Calculated properties

1. germanium [Fd$\bar{3}$m, cubic], ordered substitutional alloy with Al occupying 1/16 of the Ge sites, neutral Ge$_{15}$Al supercell, space group F$\bar{4}$3m, (111)[11$\bar{2}$] shear, all other stress components relaxed: RPBE true (Cauchy) shear stress when sheared by 21% 4.58 GPa, true (Cauchy) shear stress when sheared by 24.5% 4.84 GPa, true (Cauchy) shear stress when sheared by 28% 4.85 GPa, true (Cauchy) shear stress when sheared by 31.5% 4.73 GPa
2. orthorhombic Ag$_{3}$Sn [Pmmn, orthorhombic], D0a, b < c < a, (010)[100] shear, other stress components relaxed: DFT-PBEsol true (Cauchy) shear stress when sheared by 1.4% 0.47 GPa, true (Cauchy) shear stress when sheared by 3.5% 1.16 GPa, true (Cauchy) shear stress when sheared by 7% 2.19 GPa, true (Cauchy) shear stress when sheared by 8.8% 2.53 GPa, true (Cauchy) shear stress when sheared by 9.6% 2.66 GPa, true (Cauchy) shear stress when sheared by 10.5% 2.72 GPa
3. hexagonal zirconium [P6$_{3}$/mmc, hexagonal], fully relaxed (0001)[2$\bar{1}$$\bar{1}$0] shear deformation: DFT-PBEsol true (Cauchy) shear stress when sheared by 15.2% 2.37 GPa, true (Cauchy) shear stress when sheared by 17.5% 2.32 GPa, true (Cauchy) shear stress when sheared by 21% 2.00 GPa
4. hexagonal zinc monoxide [P6$_{3}$mc, hexagonal], B4 structure, shear plane (0001), shear direction [1$\bar{1}$00], other stresses relaxed to a constant 2 GPa hydrostatic tension, stress and strain as increments from the hydrostatic state: DFT-PBEsol true (Cauchy) shear stress when sheared by 36.8% 8.12 GPa
5. hexagonal moly disilicide [P6$_{2}$22, hexagonal], C40 structure, (0001)[$\bar{1}$2$\bar{1}$0] shear, all other stress components relaxed: DFT-r2SCAN (remark: treated as a metal, though r2SCAN gives it a small gap) true (Cauchy) shear stress when sheared by 19.8% 26.4 GPa, true (Cauchy) shear stress when sheared by 20.6% 26.7 GPa, true (Cauchy) shear stress when sheared by 21% 26.8 GPa, true (Cauchy) shear stress when sheared by 21.4% 26.2 GPa, true (Cauchy) shear stress when sheared by 21.9% 17.2 GPa, true (Cauchy) shear stress when sheared by 22.8% 14.9 GPa
6. tetragonal silicon(IV) oxide [P4$_{1}$2$_{1}$2, tetragonal], α-cristobalite, shear on (011) along [100], other stresses relaxed: DFT-PBEsol true (Cauchy) shear stress when sheared by 21% 6.52 GPa, true (Cauchy) shear stress when sheared by 24.5% 7.56 GPa, true (Cauchy) shear stress when sheared by 28% 8.61 GPa, true (Cauchy) shear stress when sheared by 31.5% 9.71 GPa, true (Cauchy) shear stress when sheared by 35% 10.9 GPa, true (Cauchy) shear stress when sheared by 38.5% 12.2 GPa
7. GaN [P63mc], ordered alloy with Sc on 1 of 6 Ga sites, wurtzite structure, neutral Ga5ScN6 cell of symmetry P31m, in shear on (10-10) along [-12-10], other stresses relaxed: DFT-PBEsol true (Cauchy) shear stress when sheared by 21% 12.9 GPa, true (Cauchy) shear stress when sheared by 24.5% 13.4 GPa, true (Cauchy) shear stress when sheared by 28% 13.3 GPa, true (Cauchy) shear stress when sheared by 31.5% 12.4 GPa
8. cubic beryllium selenide [F$\bar{4}$3m, cubic], fully relaxed (111)[1$\bar{1}$0] shear deformation: DFT-PBEsol true (Cauchy) shear stress when sheared by 1.4% 0.63 GPa, true (Cauchy) shear stress when sheared by 3.5% 1.56 GPa, true (Cauchy) shear stress when sheared by 7% 3.06 GPa, true (Cauchy) shear stress when sheared by 10.5% 4.44 GPa, true (Cauchy) shear stress when sheared by 14% 5.68 GPa, true (Cauchy) shear stress when sheared by 17.5% 6.73 GPa